Simulation summary

orthorhombic Ca₂SnTe₃ [Immm, no. 71], -1% uniaxial strain along [010]
functional: PBEsol
E_strained − E_unstrained: 1.082 meV atom⁻¹
longitudinal stress in uniaxial tension (+) or compression (−): -1.125 GPa